Simulation summary

[PBEsol] FePt5 (C2/m): calculated energy gap = 0.00 eV
[r²SCAN] D03 Cu3Al, Sb incorporated on the Al sublattice (SbAl), 1/8 substitution: near-Fermi-level density of states (DOS, window half-width ≈ 0.4 eV) = 0.263 states/eV per atom